Simulation summary

- ScAl (space group Pm-3m), free-standing (110) slab, 0.72 nm thick,, conduction along [001] at 300 K, 3 atomic planes thick: RPBE on rescaled r2SCAN geometries (remark: not checked against measurements) ballistic Landauer conductance per unit width at μ − E_F = -0.2 eV 6.04 G₀/nm, ballistic Landauer conductance per unit width at μ − E_F = -0.1 eV 6.24 G₀/nm, ballistic Landauer conductance per unit width at μ − E_F = +0.1 eV 5.39 G₀/nm, ballistic Landauer conductance per unit width at μ − E_F = +0.2 eV 4.15 G₀/nm
- the reaction H2O* → OH* + H* on Ru(0001) precovered with 1.3 hfac per nm², 1.59 nm² cell, hfac: hexafluoroacetylacetonate: RPBE//rev-vdW-DF2 (remark: the barrier may be too high, as the path starts above the reactants' lowest state; the clean surface's cell may differ in width) E_TS(covered) − E_TS(clean), both relative to the gas phase 0.06 eV
- Mg substituting for Al at the Σ3 (112)[1-10] symmetric tilt grain boundary in CsCl-type IrAl, one solute atom per 0.88 nm²: DFT-PBEsol (remark: not checked against measurements) Δ(2γ_int) per solute atom in the Rice-Wang model, solute at its most stable site on either fracture surface (negative = embrittling) 0.04 eV
- CH3OH(a) → CH3O(a) + H(a) on the Mo(321) surface with a preadsorbed chlorine density of 7.2 atoms/nm², 1.11 nm² surface supercell: rev-vdW-DF2 (remark: not checked against measurements) energy of reaction with all species adsorbed separately -1.22 eV
- amorphous In-Zn mixed oxide with a molar In-to-Zn ratio of 5:1, O atom (bonded to 2 In and 1 Zn; 2.84 Å from the defect) at interstitial H (charge +1; as a hydroxyl; nearest metals In at 2.6 Å, In at 2.6 Å, In at 2.6 Å, In at 2.8 Å and In at 3.4 Å): HSE06 on r2SCAN geometries (remark: such values missed their lab check; a learned potential made the glass) oxygen-17 quadrupolar coupling C_Q 5.44 MHz
- Ir(cod)Cp adsorbed on Ir(111) precovered with 5.6 CO per nm², 1.61 nm² cell, cod: 1,5-cyclooctadiene: r2SCAN+rVV10//rev-vdW-DF2 (remark: the same calculation in rev-vdW-DF2 missed its lab check on clean surfaces) formation energy (against Ir(cod)Cp(g)) -1.48 eV, adsorption energy relative to that on the clean surface (positive = destabilized) 0.08 eV
- α-cristobalite SiO2(101) with 4.9 F per nm², etch step (*O)2SiF2 + F(g) → (*O)SiF3 + *O• (F• breaking the Si-O back bond, from the Si side; once the site has reacted with 1 HF), 1.63 nm² cell: ωB97M-V//r2SCAN+rVV10 (remark: r2SCAN+rVV10 missed its lab check on barriers; a barrierless path may exist; a structure isn't fully relaxed; semilocal DFT tends to lower or remove radicals' barriers) ΔE_TS (relative to the separated reactants) 0.05 eV
- F interstitial in amorphous In-Ga-Zn-O (In:Ga:Zn = 3:1:1): DD-PBE0 (remark: a learned potential made the glass; not checked against measurements; a lower hop is often missed; one hop doesn't show how mobile it is) spread (standard deviation) across sites of the lowest one-hop diffusion barrier of F, charge -1 0.29 eV